RhGa3 (Cmcm), r2SCAN structure, axes a < c < b by LAK → product of bulk resistivity and electron mean free path for current along a, with constant mean free path 20.9 ×10⁻¹⁶ Ω m², (ρ₀λ)_b, constant mean free path 15.0 ×10⁻¹⁶ Ω m², ρλ along the c axis at constant λ 14.8 ×10⁻¹⁶ Ω m², ρ_0λ from the directionally averaged conductivity in the constant-mean-free-path approximation 16.5 ×10⁻¹⁶ Ω m²
WCl5 + B → WCl4 + BCl reaction with all species adsorbed on W(110) by RPBE//rev-vdW-DF2 (remark: the barrier may be far too high, as the path may not begin at the reactant's lowest pose; only an estimate, as no saddle converged) → activation barrier from reactants adsorbed at infinite separation 0.60 eV
F at the coincidence interface of Cu(111) with O-terminated α-quartz SiO2(0001), one solute atom per 0.66 nm², matched at 4:1 surface cells, rotated by 0°, SiO2 strained by 2.8% and 2.8% by DFT (PBEsol) (remark: the same calculation in r2SCAN missed its lab check; an idealized interface, with no sites tried inside the SiO2; the fracture surfaces are metastable; the conductor would break within itself first; the bare oxygen-rich face may have a lower form) → change in ideal work of separation per segregant atom, Rice-Wang thermodynamic model, segregant on the Cu fracture surface (negative if embrittling) -1.02 eV
3-atom Ta nanocluster on the hydroxylated α-Al2O3(0001) surface carrying 15.3 bridging OH per nm², unreacted with the surface by rev-vdW-DF2 (remark: the same calculation in r2SCAN+rVV10 missed its lab check; rests on an intact structure that is metastable against reacting with the surface) → energy of the heaped or upright form less the flat-lying form -0.42 eV
thermal ALD of CuAl2 on Al-terminated θ-CuAl2(001) from [CuI]3, then Al(CH3)2Cl, then H2, doses: 10 Pa for 2 s then 100 Pa for 10 s then 100 Pa for 10 s, with 5 s purges by a mean-field microkinetic model on RPBE//rev-vdW-DF2 (worse than guessing on published processes) (remark: this model missed its lab check; growth from the precursor alone may be false; saturation is unsure, as dense layers rebuild the surface; self-limited growth, off the film's composition) → net GPC (Al, 100 °C) 0.00 atoms/nm², net GPC (Cu, 100 °C) 0.52 atoms/nm², net GPC (Al, 200 °C) 0.29 atoms/nm², net GPC (Cu, 200 °C) 5.1 atoms/nm²
vacancy-compensated La-doped Pca2₁ HfO2, La on 18.8% of cation sites and vacancies on 4.69% of O sites, stress-free, one quasi-random Hf26La6O61 cell, single domain, axis 1 the long one and 3 along the polarization as counted from fluorite by r2SCAN meta-GGA (remark: not checked against measurements; the polar phase is strongly distorted) → stress-form piezoelectric constant (e33) -0.89 C/m², stress-form piezoelectric constant (e31) -1.12 C/m², stress-form piezoelectric constant (e32) -0.77 C/m², stress-form piezoelectric constant (e15) 0.05 C/m², stress-form piezoelectric constant (e24) 0.38 C/m²
amorphous InGaZnO4 of low density (5.53 g/cm³), O atom (bonded to 2 In, 1 Ga and 1 Zn; 3.58 Å from the defect) at an O vacancy holding two H (charge +2; as one H on metal and a hydroxyl; the missing O was bonded to 2 In and 2 Zn; nearest metals In at 1.9 Å, In at 2.1 Å, Zn at 2.4 Å, Zn at 3.1 Å and Ga at 3.6 Å) by LAK on r2SCAN geometries (remark: such values missed their lab check; a learned potential made the glass) → nuclear quadrupole coupling constant C_Q of ¹⁷O 2.07 MHz
otherwise H-covered 4H-SiC(0001) with bilayer steps, reaction SiH2(g) + CH3* → CH2(SiH3)* (insertion in a surface bond) at a surface C atom at a step's edge, a neighbouring C bears H, 2.62 nm² cell by transition-state theory on rev-vdW-DF2//r2SCAN+rVV10 (remark: not checked against measurements) → log10(k/s⁻¹) from the adsorbed state at 1100 °C 8.7, log10(k/s⁻¹) from the adsorbed state at 1350 °C 9.3, log10(k/s⁻¹) from the adsorbed state at 1600 °C 9.7
HfO2 (amorphous, initially bare) after O → S substitution at 5.0 nm⁻², reaction O(surface) + 1/2 S2(g) → S(surface) + 1/2 O2(g), 1.20 nm² cell by HSE06//r2SCAN+rVV10 (remark: not checked against measurements; a rebuilt layer, which a real surface needn't reach; one patch of a glass that a learned potential made) → average ΔE of reaction over the coverage range from zero to the present coverage 1.76 eV
amorphous In-Ga-Zn-O (In:Ga:Zn = 3:1:2), In atom (bonded to 6 O; 3.29 Å from the defect) at interstitial H (charge -1; as H on metal; nearest metals Zn at 1.6 Å, Zn at 1.7 Å, Ga at 3.1 Å, In at 3.3 Å and In at 3.3 Å) by r2SCAN meta-GGA (remark: such values missed their lab check, which had only other elements; a learned potential made the glass; usually not the lowest form at this charge) → quadrupole coupling constant C_Q of ¹¹⁵In -204 MHz, electric-field-gradient (EFG) asymmetry η 0.70
antipolar orthorhombic (Pbca) HfO2 with Mg on 9.38% of the cation sites and compensating vacancies on 4.69% of the O sites, stress-free, one quasi-random Hf29Mg3O61 cell by r2SCAN+rVV10 (remark: not checked against measurements) → smallest of the three pseudocubic lattice parameters 5.006 Å, middle pseudocubic lattice parameter 5.082 Å, largest of the three pseudocubic cell lengths 5.169 Å
unimolecular decomposition of the isolated RuF(OH) cation to RuF + OH⁺ by ωB97M-V//ωB97X-D3(BJ) (remark: not checked against measurements; a ground state's spin is unsure) → ΔE_diss(0 K) 7.45 eV
bare Ru(0001), surface Ru atom (bonded to 9 Ru, and to B and Cl of the adsorbate; 0.1 Å above the adsorbate-free surface's top heavy atom; one of 3 alike) beside intact adsorbed BCl3, coverage 0.99 per nm² by r2SCAN+rVV10 (remark: at best metastable, as a reacted form is lower) → d_min(Ru–Ru) 2.61 Å, longest Ru–Ru bond length 2.80 Å, Ru–B bond length to the adsorbate 2.35 Å, Ru–Cl bond length to the adsorbate 2.44 Å
tricarbonyl(2,3-dimethylbutadiene)ruthenium adsorbed on β-Si3N4(0001) with 6.0 F and 6.0 NH per nm², coverage 0.67 per nm², intact by HSE06-D3//r2SCAN+rVV10 (remark: not checked against measurements) → adsorption energy E_ads (negative = exothermic) -0.64 eV
HfI4/Si(100)-(2×1) with OH and H on opposite ends of each dimer and every OH on the same side of the row, coverage 0.85 per nm², intact by RPBE-D3//r2SCAN+rVV10 (remark: not checked against measurements) → adsorption energy E_ads (negative = exothermic) -0.87 eV
W2C (P-31m), H migration by the interstitial mechanism, no tunneling, in the fastest direction, within the (001) plane by RPBE + harmonic transition-state theory on rescaled r2SCAN geometries and vibrations (remark: not checked against measurements; most of the impurity would be trapped at vacancies, so a measured diffusivity would be lower; reaching this path from the most stable site may cost more) → base-10 logarithm of the diffusivity D (m²/s) at 100 °C -12.3, base-10 logarithm of the diffusivity D (m²/s) at 400 °C -9.9, base-10 logarithm of the diffusivity D (m²/s) at 800 °C -8.8, diffusion activation energy Q (from the slope of the Arrhenius plot at 400 °C) 0.38 eV, log10 of the diffusion pre-exponential factor D_0 (m²/s) at 400 °C -7.0
acid hydrolysis of the Si-N bond in the silicon oxynitride cluster model Si(NHSiH3)(OSiH3)(OH)-NHSiH3 by aqueous H3O⁺, 3 further explicit waters, etchant at 1 mol/L, a second alternative to the lowest path found, associative path by PBE0-D3(BJ)/SMD//B3LYP-D4 (remark: this method missed its lab check; ωB97M-V's Si-N barriers are far below those from measured etch rates) → largest free energy barrier at 25 °C measured from the reactants or any preceding minimum 53.4 kJ/mol
bare TiN(100), reaction [CH3O]* + Ru(EtCp)2 → EtCp* + [CH3O]Ru(EtCp)* (Ru(EtCp)2 = bis(ethylcyclopentadienyl)ruthenium) at a full inhibitor layer of trimethoxy(phenyl)silane (bound by SiPh(OMe)3 → SiC8H11O2* + CH3O*; 1.1 per nm²), less one molecule per cell,, 1.78 nm² cell, gas at 10 Pa by transition-state theory on rev-vdW-DF2//r2SCAN+rVV10 (remark: not checked against measurements; an unconfirmed saddle; its electronic state is in doubt; with estimated vibrations) → log10 of the first-order rate constant for reaction of the adsorbed species, in s⁻¹, at 250 °C -12.2
indium gallium oxide (amorphous, 3 In per 1 Ga), O atom (of those within 4 Å) whose 1s level changes most at an O vacancy holding one H (charge +1) by LAK ΔSCF on r2SCAN geometries (remark: not checked against measurements; a learned potential made the glass; without the cell's charged background, about 0.2 eV higher per unit of positive charge; some sites include a lasting rearrangement of the glass) → mean O 1s binding energy of 12 sites minus that of all O atoms in the defect-free film 0.04 eV, XPS binding-energy shift of O 1s from the oxygen average in the defect-free film (lowest value among 12 sites) -0.57 eV, maximum ΔE_B(O 1s) over 12 sites, referenced to the mean for O in the defect-free film 0.61 eV, ΔE_B(O 1s) averaged over the 3 sites with a first coordination shell of 2 In and 1 Ga, measured from the mean O value in the film without defects -0.08 eV, O 1s core-level shift (CLS) averaged over the 4 sites with 4 In as bonded neighbours and referenced to the mean O binding energy in the defect-free film -0.14 eV
the gas-phase reaction Zr(nPr)(OMe)3 → Zr(OMe)3 + nPr by PBE0-D3(BJ) → r(Zr-C), leaving ligand, reactant geometry 2.242 Å, total bond order to the leaving ligand (Wiberg-Mayer analysis) 0.82, relaxed force constant of the bond that breaks 173 N/m, QTAIM charge of the leaving ligand in the reactant -0.55 e, unrelaxed electronic dissociation energy 325 kJ/mol
shorted FeCAP made of (001)-oriented Pca21 Hf0.5Zr0.5O2 and (111)-oriented, tantalum-terminated TaN electrodes, 8 cation planes thick, ordered alloy, rock-salt TaN strained to fit the film, abrupt single-domain model, polarization counted from cubic fluorite, polarized from bottom to top, with one O moved from the film's outermost layer into the electrode at the top interface, one per 79 Å², neutral cell by LDA on r2SCAN+rVV10 geometries (remark: not checked against measurements; an electrode reconstructed; the vacancy moved or changed its form; the defect is spread over several sites; an unfinished lab check has two electrodes in the wrong order) → energy with that O displaced into the electrode, relative to leaving it in place 1.50 eV
reaction [Ge(OH)5]⁻ + C3H4O4 ⇌ [Ge(C3H2O4)(OH)3(H2O)]⁻ + H2O in aqueous solution, ligand, in any protonation state: malonate by PBE0-D3(BJ)/SMD//B3LYP-D4 with 12 explicit outer waters (remark: not checked against measurements, and ωB97M-V/SMD's mean absolute error on binding constants is 1.8 log units) → logarithm of the equilibrium constant (log_10 K) at 25 °C 5.5
YNi4B (yttrium nickel boride) (P6/mmm), r2SCAN structure by r2SCAN meta-GGA → ballistic conductance per unit area across the (0001) plane 0.629 ×10¹⁵ S/m², ballistic conductance per unit area across the (10-10) plane 0.332 ×10¹⁵ S/m², ballistic conductance per unit area across the (11-20) plane 0.335 ×10¹⁵ S/m², ballistic conductance per unit area across the (10-11) plane 0.479 ×10¹⁵ S/m²
I atom transfer from adsorbed SiCl3I to the Si-terminated TaSi2(10-12) surface, leaving SiCl3* by RPBE//rev-vdW-DF2 (remark: not checked against measurements; the surface itself rearranges) → Δ_rE for separately adsorbed species -0.82 eV
pair of neutral Ar and Hf atoms in vacuum, lowest electronic state found, head-on collision, by centre-of-mass energy by scalar-relativistic CCSD(T) (remark: not checked against measurements) → apsis of the collision at 300 eV 0.831 Å, apsis of the collision at 1000 eV 0.591 Å
Ni(NO)* → Ni* + NO* on the Al/Ni-terminated (110) surface of NiAl by optB88-vdW//rev-vdW-DF2 (remark: this method puts whole depositions too far uphill) → Δ_rE for separately adsorbed species 0.17 eV
reaction Pt(acac)* → Pt(CH3C(O)CHC(CH2)O)* + H* on Si-terminated PtSi(011) (axes b < a < c), acac: acetylacetonate by rev-vdW-DF2 (remark: this method puts whole depositions too far uphill) → Δ_rE for separately adsorbed species 0.00 eV
HF adsorbate on the clean (111) surface of copper, coverage 1.14 per nm², intact by rev-vdW-DF2 (remark: the same calculation in r2SCAN+rVV10 missed its lab check) → adsorption energy E_ads (negative = exothermic) -0.15 eV
process e⁻ + Rh(C2H4)(CO) → Rh(C2H4)⁻ + CO (DEA, gas phase) by CCSD(T)//ωB97X-D3(BJ) (remark: not checked against measurements) → thermodynamic threshold energy at 0 K 1.15 eV
a-In-Zn-O (In:Zn = 5:1) containing an H_i defect, charge -1, as a hydroxyl whose O is bonded to Zn at 2.15 Å, In at 2.27 Å, In at 2.35 Å, with the next O 1.81 Å from H by r2SCAN meta-GGA (remark: a learned potential made the glass; this method's wavenumbers just missed their lab check) → harmonic ν(O-H) 3397 1/cm, O–H bond distance 0.982 Å, net Bader charge of H 0.60 e
cubic SrTiO3 (Pm-3m), W on Sr's site, with the pure elements as reservoirs by rev-vdW-DF2 with HSE06 band edges (remark: not checked against measurements) → formation energy with the Fermi level at midgap 1.78 eV, most stable charge state with the Fermi level at midgap 4 e
gaseous Co(iPr-amd), name: (N,N'-diisopropylacetamidinato)cobalt by ωB97M-V//ωB97X-D3(BJ) → Co 3d weight in the hole orbital created by vertical ionization 94 %, r_rms of the orbital vacated on vertical ionisation 1.0 Å